crystal  space group  case  method  remark  density of states at the Fermi level [states/(eV atom)]
Al3Sc  Pm-3m  random substitution of aluminum by iridium, 4% of Al sites, equivalent to 2.9 per 100 total lattice sites  DFT-PBEsol  -  0.35
Ta  Im-3m  random substitution of tantalum by iridium, 12.0 defects per 100 lattice sites  r²SCAN on PBEsol geometries  -  0.80
TiSi2  Fddd  random substitution of titanium by tantalum, 19% of Ti sites, equivalent to 6.2 per 100 total lattice sites  DFT-PBEsol  -  0.29
CuAl2  I4/mcm  randomly placed Cl atoms on Al sites, 6.2 per 100 lattice sites, or 9% of the Al sites  DFT-PBEsol  the lattice partly rebuilt itself on relaxing  0.31
amorphous Ti36Al24O40  -  melt-quenched  r²SCAN on PBEsol geometries  its elements have begun to separate, so it may depend on the cell's size; not fully relaxed; a learned potential made the glass  0.43
Al3Ti  I4/mmm  free-standing [001] nanowire (d = 1.06 nm), D0₂₂ phase, 48 atoms per 1D unit cell, Al36Ti12  RPBE on rescaled r²SCAN geometries  partly reconstructed from the ideal cut; functionals differ widely on its moments  0.434
Pt2Si  I4/mmm  freestanding 1.65 nm (101) film, 15-atomic-layer slab, Pt-terminated on both sides, unrelaxed spacing of 0.82 Å to the subsurface Si layer  DFT-r2SCAN  -  0.277
Ni  Fm-3m  freestanding 1.1 nm (110) film, thickness of 9 atomic planes  DFT-PBEsol  -  1.87